First-principles data

* Hf$_{2}$Si$_{2}$O$_{5}$N$_{2}$ glass, reaction Hf-N + NH3 → Hf-NH2 + H-N of one molecule with one Hf-N bond, cleavage product of one typical scissile bond (2.38 Å), from attack at Hf bearing 4 O and 2 N, leaving-group N attached to 2 Si and 2 Hf at 94°, 96° and 141° to the original bond: r²SCAN+rVV10 (remark: a learned potential made the glass; other bonds change too) distance from the attacked Hf to the leaving N 3.46 Å, distance from the attacked Hf to the molecule's N 2.25 Å, distance from the molecule's N to the transferred H 3.42 Å, distance from the leaving N to the transferred H 1.10 Å